crystal & space group & case & theory & remark & result \\
\hline
amorphous In-Ga-Zn oxide (In:Ga:Zn = 1:2:1) & - & Zn atom (bonded to 4 O; 3.11 Å from the defect) at an O vacancy holding one H (charge -1; as H on metal; the missing O was bonded to 3 In and 1 Ga; nearest metals Ga at 2.3 Å, In at 2.3 Å, In at 2.4 Å, In at 2.5 Å and Zn at 3.1 Å) & HSE06 on r2SCAN geometries & such values missed their lab check; a learned potential made the glass; it may ionize in a larger cell; metals trap two of the electrons, and in HSE06 such forms are almost never as stable as charge +1; includes a lasting rearrangement of the glass & ⁶⁷Zn quadrupole coupling C_Q (eQV_zz/h) 20.4 MHz \\
the reaction PtCl2(CO)2* + H* → PtCl(CO)2* + HCl* on Si-terminated PtSi(011) (axes b < a < c) & - & - & harmonic transition-state theory on rev-vdW-DF2 & this method missed its lab check on barriers; a pose with a barely broken bond is lower; further bonds break past the saddle & lg(k$_f$/s⁻¹) at 200 °C, site-normalised, unit coverages 5.1; lg(k$_f$/s⁻¹) at 300 °C, site-normalised, unit coverages 6.5; lg(k$_f$/s⁻¹) at 400 °C, site-normalised, unit coverages 7.6 \\
Al site occupied by Y in a stack of amorphous Al$_2$O$_3$ between two Mo(110) contacts with an extra 6.2 O per nm² & - & 2.4 Å from the electrode's outer plane at interface 1, at a site bonded to 5 O, 8.9×10¹³ per cm² & HSE & one site in one model; only its sign was checked against measurements & electron barrier shift (positive for an increase in effective work function) 0.04 eV \\
amorphous SiO2 with 4.1 OH per nm² & - & RuO4 adsorbed on a full inhibitor layer of methanesulfonic acid (bound by MeSO3H + OH* → CH3SO3* + H2O; 3.4 per nm²), 1.45 nm² cell & transition-state theory on r2SCAN+rVV10 & not checked against measurements; one patch of a glass that a learned potential made; the slab has a lower form; with estimated vibrations & E$_a$(molecular desorption, 250 °C) in the Arrhenius rate law 0.44 eV; base-10 logarithm of the Arrhenius A factor for non-dissociative desorption in s⁻¹ at 250 °C 15.4; log10 of the first-order rate constant for molecular desorption in s⁻¹ at 150 °C 10.1; log10 of the first-order rate constant for molecular desorption in s⁻¹ at 250 °C 11.1; log10 of the first-order rate constant for molecular desorption in s⁻¹ at 350 °C 11.8 \\
SiH$_3$I on the Si/Ti-terminated (0001) surface of Ti$_5$Si$_3$ & - & - & detailed balance with unit sticking on rev-vdW-DF2 & this method missed its lab check on binding energies; the program warned about an electronic state; an adsorbate has partly split & desorption rate constant at 200 °C, log10(k/s⁻¹) -13.3; desorption rate constant at 300 °C, log10(k/s⁻¹) -8.1; desorption rate constant at 400 °C, log10(k/s⁻¹) -4.4 \\
Na (single atom) / free-standing pristine 1L 1H-NbS$_2$ & - & - & rev-vdW-DF2 & not checked against measurements & energy barrier for passing through the monolayer from the landing site 5.71 eV \\
amorphous Si3N4 with 4.3 NH2 and 4.3 NH per nm² & - & reaction N-H* + HfCp2Cl2 → N-Hf(C5H5)2Cl* + HCl (HfCp2Cl2 = dichlorobis(cyclopentadienyl)hafnium) at a full inhibitor layer of acetic acid (bound by AcOH + NH2* → C2H3O2* + NH3; 4.3 per nm²), less one molecule per cell,, 1.16 nm² cell, gas at 10 Pa & transition-state theory on optB88-vdW//r2SCAN+rVV10 & not checked against measurements; its edge-sharing tetrahedra may be unusually reactive; one patch of a glass that a learned potential made; the slab has a lower form; with estimated vibrations & base-10 logarithm of the unimolecular rate constant from the adsorbed state in s⁻¹ at 250 °C -17.2 \\
Σ17 (223)[1-10] symmetric tilt grain boundary in fluorite CoSi2 & - & - & r²SCAN & not checked against measurements; may include another fault beside the boundary; a lower structure may exist; may depend on the cell's size; the boundary is a wide layer & γ$_{GB}$ 1.354 J m⁻²; area-normalized excess volume 0.14 Å \\
amorphous In-Zn oxide (In:Zn = 1:2) & - & O atom (bonded to 1 In and 3 Zn; 3.89 Å from the defect) at an O vacancy (charge +2; the missing O was bonded to 3 In and 2 Zn; nearest metals Zn at 2.2 Å, In at 2.4 Å, In at 2.4 Å, Zn at 2.4 Å and In at 2.6 Å) & r²SCAN & such values missed their lab check; a learned potential made the glass & ¹⁷O QCC (C_Q) -3.03 MHz; asymmetry parameter η of the electric field gradient tensor 0.09 \\
Al(N(CH$_3$)$_2$)I(ad) dissociation to AlI(ad) + N(CH$_3$)$_2$(ad) over Al$_3$Ta(110) with Al termination & - & - & r2SCAN+rVV10//rev-vdW-DF2 & the same calculation in rev-vdW-DF2 missed its lab check & E$_{TS}$ − E$_{IS}$, with the adsorbed reactant as initial state 1.27 eV \\
first transition state in the aqueous cleavage of the Si-H bond of Si(OH)F2-H by OH⁻ & - & 3 further explicit waters, etchant at 1 mol/L, associative path; at this point: Si-O forms and 2 H transfers & B3LYP-D4/C-PCM & - & silicon–hydrogen separation along the bond to the leaving group 1.463 Å; magnitude of the imaginary frequency ν‡ 151 cm^-1; silicon–oxygen separation along the forming bond 2.280 Å; angle between the forming bond and the leaving-group bond 79 degrees \\
4H-SiC & - & carbon–hydrogen defect pair ($\mathrm{C_{Si}}$–$\mathrm{H_{i}}$), on the quasi-cubic site of Si, net spin 1 μB at charge 0 and 0 μB at charge -1 & DD-r2SCAN & such values missed their lab check & Franck–Condon energy E$_{FC}$ in final charge state 0, from the ground-state geometry of initial charge state -1 0.83 eV; Huang–Rhys S of the final charge state 0 after a vertical transition at the geometry of charge state -1 5.0; effective vibrational energy ħΩ of the charge 0 state along the 0/-1 configuration coordinate 174 meV; Franck–Condon energy E$_{FC}$ in final charge state -1, from the ground-state geometry of initial charge state 0 0.52 eV; Huang–Rhys S of the final charge state -1 after a vertical transition at the geometry of charge state 0 3.2; effective vibrational energy ħΩ of the charge -1 state along the 0/-1 configuration coordinate 173 meV \\
Ru & P63/mmc & open step along [1-100] on the (0001) surface, unreconstructed, one layer high & LDA on rescaled PBEsol geometries & not checked against measurements; not resolved from the numerical error & prefactor A of the repulsive energy per unit length A/w² between steps a distance w apart 198 meV Å \\
initially clean α-MoO$_3$(010) surface after adsorption of 1.5 HF molecules per nm² & - & removal of one surface atom as H2O(g), 1.29 nm² cell & HSE06//r2SCAN+rVV10 & not checked against measurements; an upper bound; the slab may be too thin & removal energy at the easiest site found, with any ligands taken from the surface 1.54 eV \\
monoclinic As$_2$Te$_3$ & - & interstitial lithium ($\mathrm{Li_{i}}$), in the growth that favours it most, with chemical potentials relative to the elements of -1.76 eV for Li & r2SCAN+rVV10 with HSE06 band edges + a hydrogenic model with r2SCAN's band mass & a lower state may be missing; not checked against measurements & charge-state 0 formation energy (E$_F$ at the VB maximum) 0.92 eV \\
rutile TiO$_2$ with 1 Ti replaced by Ge in a supercell of 8 formula units & - & (101) film clamped to the lattice of IrO2, space group P-1, the ideal rutile cell's axes, single domain at 0 K and fixed strain & DFT-LDA & the same calculation in r2SCAN+rVV10 missed its lab check; undoped rutile TiO2 comes out much too soft & average static permittivity ⟨ε$_s$⟩ 136; static out-of-plane permittivity 147; static dielectric constant along a 152; zero-frequency dielectric constant for E ∥ b 113; ε$_c$(0) 143 \\